Crystal  Symmetry  System  Method  Remark  Energy of substitution [eV]
copper zinc silicon selenide  Pmn2₁  substitutional silver on the silicon site (Ag_Si), 1 in 4  r2SCAN+rVV10+SOC  doubtful: it includes the strain energy of another functional's geometry  2.13